First-principles data

Formula	System	Functional	Remark	Result
amorphous 3:1:1 indium-gallium-zinc oxide	O atom (of a hydroxyl; neighbours In at 2.24 Å (which has 5 O), In at 2.33 Å (6 O), In at 2.37 Å (6 O), Zn at 2.49 Å (5 O); H at 0.972 Å; 0.97 Å from the defect) at interstitial H (charge +1; as a hydroxyl; nearest metals Zn at 2.5 Å, In at 2.7 Å, Zn at 2.7 Å, In at 2.8 Å and Zn at 2.8 Å)	r2SCAN with a full core hole	such values missed their lab check; a learned potential made the glass	O K-edge NEXAFS onset shift referenced to the same atom without the defect 2.20 eV; shift in the center of gravity of the O K-edge absorption relative to the same atom without the defect 1.18 eV
amorphous 5:1:3 indium-gallium-zinc oxide	O atom (of a hydroxyl; neighbours In at 2.09 Å (which has 6 O), In at 2.15 Å (6 O); H at 1.002 Å; 1.0 Å from the defect) at interstitial H (charge +1; as a hydroxyl; nearest metals In at 2.5 Å, In at 2.5 Å, In at 3.0 Å, In at 3.0 Å and In at 3.0 Å)	r2SCAN with a full core hole	such values missed their lab check; a learned potential made the glass	O K-edge NEXAFS onset shift referenced to the same atom without the defect 1.64 eV; shift in the center of gravity of the O K-edge absorption relative to the same atom without the defect 1.26 eV
amorphous InGaZnO4 of low density (5.53 g/cm³)	O atom (of a hydroxyl; neighbours Ga at 1.88 Å (which has 4 O), Zn at 2.09 Å (4 O), Zn at 2.12 Å (5 O); H at 0.976 Å; 0.98 Å from the defect) at interstitial H (charge +1; as a hydroxyl; nearest metals Ga at 2.3 Å, Zn at 2.6 Å, Zn at 2.7 Å, Ga at 2.9 Å and In at 3.1 Å)	LAK with a full core hole on r2SCAN geometries	such values missed their lab check; a learned potential made the glass	O K-edge NEXAFS onset shift referenced to the same atom without the defect 2.39 eV; shift in the center of gravity of the O K-edge absorption relative to the same atom without the defect 0.84 eV
amorphous form of In2O3	O atom (neighbours In at 2.04 Å (which has 5 O), In at 2.07 Å (5 O), In at 2.16 Å (5 O); 2.89 Å from the defect) at an O vacancy (charge 0; the missing O was bonded to 4 In; nearest metals In at 1.6 Å, In at 2.1 Å, In at 2.1 Å and In at 2.7 Å)	r2SCAN with a full core hole	such values missed their lab check; a learned potential made the glass; it may ionize in a larger cell	O K-edge NEXAFS onset shift referenced to the same atom without the defect -0.28 eV; shift in the center of gravity of the O K-edge absorption relative to the same atom without the defect 0.10 eV
amorphous 1:1:2 indium-gallium-zinc oxide	hydroxyl's O at interstitial H (charge +1)	LAK with a full core hole on r2SCAN geometries	such values missed their lab check; a learned potential made the glass; some sites include a lasting rearrangement of the glass	chemical shift of the O K-edge NEXAFS onset from the same atom's defect-free value, mean across the 3 sites with 1 Ga and 1 Zn in the first coordination shell 1.81 eV; chemical shift of the O K-edge NEXAFS onset from the same atom's defect-free value, mean across the 4 sites with 2 In and 1 Zn in the first coordination shell 1.93 eV; chemical shift of the O K-edge NEXAFS onset from the same atom's defect-free value, mean across the 3 sites with 1 In and 2 Zn in the first coordination shell 1.99 eV; change in centroid energy of an atom's O K-edge absorption on introducing the defect, average of 16 sites 0.91 eV; minimum signed shift among 16 sites of the O K-edge NEXAFS centroid from that of the same atom in the defect-free cell 0.33 eV; shift in the centre of gravity of the O K-edge absorption with respect to the same atom in the absence of the defect, maximum across 16 sites 1.25 eV
amorphous 1:3:2 indium-gallium-zinc oxide	O atom (of a hydroxyl; neighbours Ga at 1.91 Å (which has 4 O), Ga at 1.95 Å (4 O); H at 0.993 Å; 0.99 Å from the defect) at interstitial H (charge +1; as a hydroxyl; nearest metals Ga at 2.4 Å, Ga at 2.5 Å, Ga at 2.5 Å, Ga at 2.7 Å and In at 3.2 Å)	r2SCAN with a full core hole	such values missed their lab check; a learned potential made the glass	O K-edge NEXAFS onset shift referenced to the same atom without the defect 1.92 eV; shift in the center of gravity of the O K-edge absorption relative to the same atom without the defect 0.96 eV
amorphous 4:2:3 indium-gallium-zinc oxide	O atom (of a hydroxyl; neighbours In at 2.08 Å (which has 6 O), In at 2.18 Å (5 O), Zn at 2.27 Å (5 O); H at 1.010 Å; 1.01 Å from the defect) at interstitial H (charge +1; as a hydroxyl; nearest metals Zn at 2.5 Å, Zn at 2.5 Å, In at 2.5 Å, Ga at 2.8 Å and Ga at 2.8 Å)	r2SCAN with a full core hole	such values missed their lab check; a learned potential made the glass	O K-edge NEXAFS onset shift referenced to the same atom without the defect 1.15 eV; shift in the center of gravity of the O K-edge absorption relative to the same atom without the defect 1.17 eV
amorphous 10:1:1 indium-gallium-zinc oxide	O atom (neighbours In at 2.09 Å (which has 5 O), In at 2.15 Å (5 O), In at 2.31 Å (5 O), In at 2.51 Å (5 O); 2.47 Å from the defect) at an O vacancy (charge +2; the missing O was bonded to 4 In; nearest metals In at 2.2 Å, In at 2.5 Å, In at 2.6 Å, In at 2.6 Å and In at 3.7 Å)	r2SCAN with a full core hole	such values missed their lab check; a learned potential made the glass	O K-edge NEXAFS onset shift referenced to the same atom without the defect -0.26 eV; shift in the center of gravity of the O K-edge absorption relative to the same atom without the defect -0.17 eV